Computed values

formula  case  method  remark  C_Q(²H) [MHz]  quadrupole asymmetry parameter η
amorphous indium zinc oxide with an atomic In:Zn ratio of 1:3  H atom (neighbours Zn at 1.65 Å (which has 4 O), Zn at 1.68 Å (3 O); nearest O at 2.53 and 2.75 Å) at an O vacancy holding one H (charge -1; as H on metal; the missing O was bonded to 4 Zn; nearest metals Zn at 1.3 Å, Zn at 1.7 Å, Zn at 1.7 Å, Zn at 2.8 Å and In at 3.3 Å)  LAK on r²SCAN geometries  such values missed their lab check, which had only other elements; a learned potential made the glass; it may ionize in a larger cell; metals trap two of the electrons, and in HSE06 such forms are almost never as stable as charge +1; includes a lasting rearrangement of the glass  0.066  0.43
amorphous InGaZnO4  H atom (neighbours Ga at 1.57 Å (which has 3 O); nearest O at 2.62 and 2.77 Å) at an O vacancy holding one H (charge +1; as H on metal; the missing O was bonded to 1 In, 1 Ga and 2 Zn; nearest metals Ga at 1.9 Å, In at 2.3 Å, Zn at 2.6 Å, Zn at 3.1 Å and In at 3.6 Å)  r²SCAN  such values missed their lab check, which had only other elements; a learned potential made the glass; includes a lasting rearrangement of the glass  0.073  0.13
a-In–Ga–Zn–O with cation ratio In:Ga:Zn = 5:1:3  H atom (of a hydroxyl; nearest O at 0.983 and 1.89 Å; its O has Zn at 2.09 Å (which has 4 O), Zn at 2.10 Å (4 O), In at 2.21 Å (5 O)) at an O vacancy holding two H (charge +2; as one H on metal and a hydroxyl; the missing O was bonded to 3 In and 1 Ga; nearest metals Ga at 1.8 Å, In at 2.3 Å, In at 2.3 Å, In at 2.3 Å and In at 3.5 Å)  LAK on r²SCAN geometries  such values missed their lab check, which had only other elements; a learned potential made the glass  0.240  0.04
a-In–Ga–Zn–O with cation ratio In:Ga:Zn = 4:2:3  H atom (neighbours In at 1.84 Å (which has 6 O), In at 1.87 Å (5 O); nearest O at 2.73 and 2.74 Å) at an O vacancy holding one H (charge -1; as H on metal; the missing O was bonded to 2 In and 1 Ga; nearest metals In at 1.9 Å, In at 2.1 Å, Ga at 2.9 Å, In at 3.1 Å and Ga at 3.2 Å)  r²SCAN  such values missed their lab check, which had only other elements; a learned potential made the glass; it may ionize in a larger cell; metals trap two of the electrons, and in HSE06 such forms are almost never as stable as charge +1; includes a lasting rearrangement of the glass  0.067  0.20
a-In–Ga–Zn–O with cation ratio In:Ga:Zn = 2:1:2  H atom (neighbours Zn at 1.70 Å (which has 3 O), In at 1.81 Å (5 O), In at 2.44 Å (5 O); nearest O at 2.39 and 2.44 Å) at interstitial H (charge -1; as H on metal; nearest metals Zn at 1.7 Å, In at 1.8 Å, In at 2.4 Å, In at 3.1 Å and Zn at 3.6 Å)  HSE06 on r²SCAN geometries  such values missed their lab check, which had only other elements; a learned potential made the glass; usually not the lowest form at this charge  0.063  0.50
amorphous In-Ga-Zn oxide (In:Ga:Zn = 10:1:1)  H atom (of a hydroxyl; nearest O at 0.984 and 1.88 Å; its O has In at 2.24 Å (which has 6 O), In at 2.32 Å (3 O), In at 2.38 Å (6 O)) at interstitial H (charge -1; as a hydroxyl; nearest metals In at 2.4 Å, In at 2.5 Å, In at 2.6 Å, In at 2.9 Å and In at 3.1 Å)  r²SCAN  such values missed their lab check, which had only other elements; a learned potential made the glass; it may ionize in a larger cell; metals trap two of the electrons, and in HSE06 such forms are almost never as stable as charge +1  0.244  0.04
amorphous indium zinc oxide with an atomic In:Zn ratio of 1:1  H atom (of a hydroxyl; nearest O at 1.023 and 1.48 Å; its O has Zn at 1.99 Å (which has 4 O), In at 2.20 Å (6 O), In at 2.27 Å (6 O)) at interstitial H (charge -1; as a hydroxyl; nearest metals Zn at 2.0 Å, In at 2.4 Å, In at 2.7 Å, In at 2.7 Å and In at 3.0 Å)  r²SCAN  such values missed their lab check, which had only other elements; a learned potential made the glass; metals trap two of the electrons, and in HSE06 such forms are almost never as stable as charge +1  0.143  0.20
a-In–Ga–Zn–O with cation ratio In:Ga:Zn = 3:1:2  H atom (neighbours In at 1.74 Å (which has 4 O); nearest O at 2.53 and 2.82 Å) at interstitial H (charge -1; as H on metal; nearest metals In at 1.7 Å, Ga at 2.9 Å, In at 3.0 Å, In at 3.4 Å and In at 3.4 Å)  HSE06 on r²SCAN geometries  such values missed their lab check, which had only other elements; a learned potential made the glass; usually not the lowest form at this charge  0.060  0.06
amorphous In-Ga-Zn oxide (In:Ga:Zn = 1:3:6)  H atom (neighbours Zn at 1.64 Å (which has 3 O), Zn at 1.69 Å (3 O); nearest O at 2.43 and 2.52 Å) at interstitial H (charge -1; as H on metal; nearest metals Zn at 1.6 Å, Zn at 1.7 Å, Ga at 2.3 Å, Zn at 2.9 Å and Zn at 3.0 Å)  r²SCAN  such values missed their lab check, which had only other elements; a learned potential made the glass; usually not the lowest form at this charge  0.052  0.86
a-In–Ga–Zn–O with cation ratio In:Ga:Zn = 3:1:1  H atom (of a hydroxyl; nearest O at 0.972 and 2.93 Å; its O has In at 2.27 Å (which has 6 O), In at 2.28 Å (6 O), In at 2.62 Å (6 O)) at interstitial H (charge +1; as a hydroxyl; nearest metals In at 2.6 Å, In at 2.6 Å, In at 3.0 Å, Ga at 3.2 Å and In at 3.8 Å)  HSE06 on r²SCAN geometries  such values missed their lab check, which had only other elements; a learned potential made the glass  0.292  0.05
a-In–Ga–Zn–O with cation ratio In:Ga:Zn = 1:2:1  H atom (of a hydroxyl; nearest O at 0.972 and 2.36 Å; its O has In at 2.17 Å (which has 6 O), In at 2.21 Å (6 O), In at 2.63 Å (5 O)) at an O vacancy holding two H (charge +2; as one H on metal and a hydroxyl; the missing O was bonded to 2 In, 1 Ga and 1 Zn; nearest metals Zn at 2.0 Å, Ga at 2.1 Å, In at 2.5 Å, In at 2.9 Å and Ga at 3.2 Å)  LAK on r²SCAN geometries  such values missed their lab check, which had only other elements; a learned potential made the glass  0.283  0.02
amorphous In-Ga-Zn oxide (In:Ga:Zn = 2:1:1)  H atom (neighbours In at 1.84 Å (which has 4 O), In at 2.05 Å (5 O); nearest O at 2.96 and 2.96 Å) at an O vacancy holding one H (charge -1; as H on metal; the missing O was bonded to 4 In; nearest metals In at 1.9 Å, In at 2.4 Å, In at 2.7 Å, In at 2.9 Å and In at 3.5 Å)  LAK on r²SCAN geometries  such values missed their lab check, which had only other elements; a learned potential made the glass; it may ionize in a larger cell; metals trap two of the electrons, and in HSE06 such forms are almost never as stable as charge +1  0.059  0.13
a-In–Ga–Zn–O with cation ratio In:Ga:Zn = 3:2:1  H atom (of a hydroxyl; nearest O at 1.028 and 1.47 Å; its O has Ga at 1.92 Å (which has 5 O), In at 2.26 Å (6 O), In at 2.54 Å (6 O)) at interstitial H (charge -1; as a hydroxyl; nearest metals Ga at 2.3 Å, Zn at 2.5 Å, Ga at 2.6 Å, In at 2.8 Å and In at 2.8 Å)  LAK on r²SCAN geometries  such values missed their lab check, which had only other elements; a learned potential made the glass; metals trap two of the electrons, and in HSE06 such forms are almost never as stable as charge +1; includes a lasting rearrangement of the glass  0.133  0.07
amorphous In-Zn oxide (In:Zn = 5:1)  H atom (neighbours Zn at 1.71 Å (which has 3 O), In at 1.79 Å (3 O); nearest O at 2.80 and 3.07 Å) at an O vacancy holding one H (charge +1; as H on metal; the missing O was bonded to 1 In and 2 Zn; nearest metals In at 1.8 Å, Zn at 2.1 Å, Zn at 2.7 Å, In at 3.6 Å and In at 3.6 Å)  LAK on r²SCAN geometries  such values missed their lab check, which had only other elements; a learned potential made the glass  0.081  0.13
amorphous In-Ga-Zn oxide (In:Ga:Zn = 1:1:2)  H atom (neighbours Zn at 1.71 Å (which has 3 O), In at 1.99 Å (5 O), In at 2.45 Å (4 O); nearest O at 2.61 and 2.65 Å) at an O vacancy holding one H (charge +1; as H on metal; the missing O was bonded to 2 In and 2 Zn; nearest metals Zn at 1.8 Å, In at 2.1 Å, In at 2.3 Å, Zn at 2.5 Å and In at 3.1 Å)  r²SCAN  such values missed their lab check, which had only other elements; a learned potential made the glass  0.042  0.38
a-In–Ga–Zn–O with cation ratio In:Ga:Zn = 2:2:1  H atom (of a hydroxyl; nearest O at 0.991 and 1.85 Å; its O has Ga at 1.88 Å (which has 4 O), Ga at 1.96 Å (4 O)) at interstitial H (charge +1; as a hydroxyl; nearest metals Ga at 2.4 Å, Ga at 2.4 Å, In at 2.9 Å, In at 3.1 Å and Ga at 3.1 Å)  r²SCAN  such values missed their lab check, which had only other elements; a learned potential made the glass  0.217  0.10